Simulation summary

Compound & Symmetry & Case & Functional & Remark & Result \\
\hline
polar orthorhombic (Pca21) Hf0.5Zr0.5O2 with Ba on 3.12% of the cation sites and compensating vacancies on 1.56% of the O sites & - & (001) film at -3% biaxial strain, one quasi-random Zr16Hf15BaO63 cell, uniform polarization reversal with the polar and spacer layers swapping roles & r²SCAN+rVV10 & not checked against measurements & switching barrier 86.8 meV per formula unit; energy of the reversed state relative to the start, with the dopants left in place 43.8 meV per formula unit; spontaneous polarization (half the charge switched along c) 58.6 μC/cm² \\
SiO2 on the polar faces of GaN & - & O atom (bonded to 2 Si at 1.57 to 1.68 Å with an angle of 132°; 2.9 Å from the defect's centre; 3.2 Å into the amorphous SiO2 from the interface at the Ga face (0001) of GaN) at an O vacancy (charge +2; 0.7 Å into the amorphous SiO2 from the interface at the Ga face (0001) of GaN) in a stack & r²SCAN ΔSCF on HSE06 geometries & atoms' shifts narrowly missed their lab check; one small model of the interface & core-level O 1s binding-energy shift (relative to the same atom without the defect) 2.12 eV \\
hydroxylated anatase TiO$_{2}$(001) surface with a terminal OH density of 4.7 nm⁻² & - & reaction O-H* + Ti(C5Me5)(OMe)3 → O-Ti(OMe)3* + C5Me5H (first ligand exchange), surface supercell of 1.28 nm² & r²SCAN+rVV10 & - & Bader charge of the reacting O atom at the transition state -1.12 e; Bader charge of the reacting H atom at the transition state 0.33 e; Bader charge of the reacting Ti atom at the transition state 2.17 e \\
splitting of surface-bound HCHO into surface-bound HCO and H on the molybdenum (110) surface already carrying 2.3 cyclopentadienyl ligands per square nanometer & - & A = 1.75 nm² & RPBE//rev-vdW-DF2 & - & activation barrier from the adsorbed reactant 0.41 eV; reverse activation barrier from the separately adsorbed products 0.72 eV \\
interstitial-type H defect near the interface of a monoclinic ZrO$_{2}$(001) layer on non-crystalline SiO$_{2}$ & - & depth of 1.5 Å in amorphous SiO$_{2}$ from interface 1, 1 O neighbor(s) in charge state +1, 1 Si neighbor(s) in charge state -1 & HISS & one site in one model; includes a wider rearrangement of the stack; not converged with the cell's size; its depth differs with its charge; the same calculation in HSE06 missed its lab check & transition level above valence band of monoclinic ZrO2 (+1/-1) 4.99 eV \\
hydroxylated α-cristobalite SiO$_{2}$(101) (single silanols, 4.9 OH/nm²) & - & band of the Hf-C stretch of CH3 bonded to Hf (mixed with the torsion of OH bonded to Si; one mode per cell) at the reacting site after the step O-H* + HfCp2Me2 → O-Hf(C5H5)2Me* + CH4, simulation cell of 1.6 nm² & rev-vdW-DF2 & such values missed their lab check in r2SCAN+rVV10; the product may have lower forms & harmonic wavenumber 462 cm-1 \\
isolated Ni atom dissolved in a-SiO$_{2}$ (OH:Si = 1:6) & - & in charge state 0, mean value across supercells & r2SCAN & the glass is a bond-switching model & Bader charge of Ni (at the transition state of migration) 1.02 e; net spin moment (at the transition state of migration) 2 μB; distance from Ni to its nearest atom (at the transition state of migration) 1.50 Å; strain energy of the glass (at the transition state of migration) 6.71 eV \\
silicon-I & - & pair made of a substitutional gold dopant and a substitutional tin dopant (Au$_{Si}$–Sn$_{Si}$), lowest-energy configuration for each charge state & r2SCAN & the spin is unsure & lowest principal value of the elastic dipole (positive if it expands the crystal) (charge -1, Fermi level at the valence band top) -2.9 eV; middle principal value of the elastic dipole (positive if it expands the crystal) (charge -1, Fermi level at the valence band top) 13.4 eV; highest principal value of the elastic dipole (positive if it expands the crystal) (charge -1, Fermi level at the valence band top) 14.1 eV \\
SiH2(NHtBu)2 adsorbed on bare β-Si3N4(0001) & - & molecularly adsorbed at 0.67 per nm² & HSE06-D3//r²SCAN+rVV10 & not checked against measurements; partly dissociated, with a bond stretched by over 18%; the surface is metastable, as it has a lower form; at best metastable, as a reacted form is lower in r2SCAN+rVV10 & adsorption energy (negative if bound) -6.07 eV \\
4H-silicon carbide & - & pair made of a titanium-on-silicon substitution and a carbon self-interstitial (Ti$_{Si}$–C$_{i}$), 4H polytype, charge -2, on the Si site with 4 C at 1.88 to 1.89 Å and the C site with 4 Si at 1.88 to 1.90 Å, atom: C with 1 C at 1.46 Å, 2 Si at 1.73 to 1.85 Å and 1 Ti at 1.96 Å, part of the defect & PBEsol ΔSCF on r²SCAN geometries & such values missed their lab check; less sure, as charge may have moved towards the hole & core-level C 1s binding-energy shift (relative to the mean over C's sites in the perfect crystal) -2.19 eV \\
thermal ALD of RuAl on Al-terminated RuAl(100) from Ru(Me-amd)2(CO)2, then Al(CH3CH(CH2)CH3)3 & - & doses: 10 Pa for 2 s then 100 Pa for 10 s, with 5 s purges, Me-amd: N,N'-dimethylacetamidinate & a mean-field microkinetic model on rev-vdW-DF2 (worse than guessing on published processes) & this model missed its lab check; depends on steps whose barriers are unknown; growth from the precursor alone may be false; the precursor already loosens a ligand as it lands; the model has no sink for the precursor's carbon, so any that stays limits growth; the cycles deposit an excess of the co-reactant's metal, with solid Al2O3 favoured; the co-reactant alone keeps depositing its own metal & net Al growth per cycle (100 °C) 4.3 atoms/nm²; net Al growth per cycle (200 °C) 190 atoms/nm²; net Al growth per cycle (300 °C) 11000 atoms/nm² \\
F-43m BP with [Ge_B] = 2.7×10²¹ cm⁻³ (6.25% of B sites) & - & periodic neutral impurities, r2SCAN lattice of the undoped host, spin-orbit coupling neglected & TASK on r²SCAN geometries & not checked against measurements & shift of the valence band edge on doping (aligned at the host's cores) -0.041 eV; spectral weight kept by the valence band edge 97 %; share of the valence band edge on Ge 4.1 %; shift of the conduction band edge on doping (aligned at the host's cores) -0.248 eV; spectral weight kept by the conduction band edge 91 %; share of the conduction band edge on Ge 8.6 % \\
individual In atom on an uncovered TiC(100) substrate & - & - & transition-state theory on rev-vdW-DF2 with r²SCAN+rVV10's prefactor & the same calculation in r2SCAN+rVV10 missed its lab check on barriers; only a scale, as the barrier is under 3 kT & rate per path of hopping in the easiest direction (400 °C) 5.7e+10 s⁻¹ \\
aqueous-phase scission of the indium–phosphorus bond in In(OH)$_{2}$(H$_{2}$O)-PH$_{2}$ (a molecular model for InP) by the OH⁻ ion & - & 1 additional explicit water molecule(s), etchant 1 mol/L, hydrolysis pathway & ωB97M-V/C-PCM//B3LYP-D4 & this method missed its lab check; the change with temperature is unreliable; the metal has fewer neighbors than in many solids, so may react far more easily than its film; the metal may hold too few waters; with so few waters the barrier may be far off; ωB97M-V's barriers on metals are below measured ones & log10 of the Eyring rate per bond in s⁻¹ (80 °C, 1 mol/L of etchant) -3.5 \\
additional O atom in a-W$_{39}$Si$_{23}$N$_{38}$ & - & in one cell, at the most stable site, with nearby atoms Si 1.61, Si 1.62, N 2.50 Å away & r2SCAN & a most stable site has a host atom moved to another place, and a lower one may have been missed; a learned potential made the glass & Bader charge of O -1.64 e; rough partial volume of O 19.7 Å³; largest displacement of a host atom (one of N) 2.08 Å \\
α-aluminium oxide & - & pair made of a chlorine-on-oxygen substitution and an yttrium-on-aluminum substitution (Cl$_{O}$–Y$_{Al}$), charge 0, spin 1/2, about C1 symmetry, nucleus: Cl with 3 Al at 2.12 to 2.24 Å and 1 Y at 2.44 Å, part of the defect, 2.44 Å from the atom with the most spin & PBEsol on HSE06 geometries & this charge is never the stable one; the isotropic part lacks core polarization; in a test radical the isotropic part was over 25% off the all-electron value & isotropic ³⁵Cl hyperfine coupling a 42.8 MHz; axial ³⁵Cl hyperfine coupling b (A∥ = a + 2b) -0.60 MHz \\
ScF$_{3}$(100) surface at a six-coordinate site & - & reaction Sc* + 3 F* + HBr(g) → Sc vacancy + ScF2Br(g) + HF(g) at a top Sc atom (originally bonded to 6 F), cell area 1.62 nm² & ωB97M-V//r²SCAN+rVV10 & r2SCAN+rVV10 missed its lab check on which materials etch; includes a rearrangement of the surface; the vacancy's form may be peculiar to r2SCAN+rVV10 & overall reaction energy per atom removed 4.66 eV \\
the aqueous equilibrium [Pb(C4H4O6)(H2O)2] ⇌ [Pb(C4H3O6)(H2O)2]⁻ + H⁺ & - & ligand, in any protonation state: L-tartrate & r²SCAN-D4/SMD//B3LYP-D4 with 12 explicit outer waters & the same calculation in ωB97M-V/SMD missed its lab check; the method's mean absolute error on like measurements is 2.6 log units & pKa at 25 °C 3.9 \\
thermal ALD, Ni(tmeda)Cl$_{2}$ → HCOOH, Ni on Ni(111) & - & doses: 10 Pa for 2 s then 100 Pa for 10 s, with 5 s purges, tmeda: tetramethylethylenediamine & a mean-field microkinetic model on optB88-vdW//rev-vdW-DF2 (worse than guessing on published processes) & this model missed its lab check; the model has no sink for the precursor's carbon, so any that stays limits growth & lowest temperature of the ALD window (scanned from 50 to 400 °C) 225 °C \\
free-standing TiO$_{2}$ in the rutile structure (P42/mnm, (110) slab, thickness = 6 cation layers) & - & 2×1 cell, bare, Al–F codoped (1 Al for Ti, 1 F for O) per 38 Å² cell, dopants in the middle layers & one-shot HSE06 on r²SCAN+rVV10 orbitals and geometries & not checked against measurements & solution energy (taking up corundum and HF and giving off rutile TiO2 and H2O) -0.305 eV per Al \\
amorphous In-Ga oxide (In:Ga = 1:2) & - & O atom (bonded to 3 Ga; 2.05 Å from the defect) at interstitial H (charge +1; as a hydroxyl; nearest metals Ga at 2.5 Å, In at 2.6 Å, Ga at 2.7 Å, Ga at 2.8 Å and In at 3.2 Å) & HSE06 on r²SCAN geometries & such values missed their lab check; a learned potential made the glass & quadrupole coupling C_Q of ¹⁷O 5.64 MHz \\
monoclinic hafnium dioxide & P2$_{1}$/c & pair made of a tantalum-on-hafnium substitution and hydrogen in an interstitial position (Ta$_{Hf}$–H$_{i}$), charge +1, spin 1/2, about C1 symmetry, nucleus: Hf with 7 O at 2.04 to 2.24 Å, 3.53 Å from the atom with the most spin & PBEsol on HSE06 geometries & hardly checked against measurements for such a metal; this charge is never the stable one; the isotropic part lacks core polarization & isotropic ¹⁷⁷Hf hyperfine coupling a 13.6 MHz; axial ¹⁷⁷Hf hyperfine coupling b (A∥ = a + 2b) -0.47 MHz \\
Si2N2O & Cmc21 & P on Si's site next to P on Si's site, charge -2, C1 symmetry & HSE06 at r²SCAN's lattice & - & bond length P-N (the shortest at the defect) 1.527 Å \\
Zn2SnO4 & P4122 & Ni on Zn's site, on the 4a site with 6 O neighbours at a mean 2.13 Å & DD-RSH-CAM & this method missed its lab check on levels & zero phonon line (electron capture at charge +1) 3.20 eV; relaxation energy (electron capture at charge +1) 1.01 eV; mean phonon energy (electron capture at charge +1) 70 meV; lower bound on the Huang Rhys factor (electron capture at charge +1) 14.4; classical barrier to nonradiative capture (electron capture at charge +1) 1.19 eV; emission peak if radiative (electron capture at charge +1) 2.19 eV \\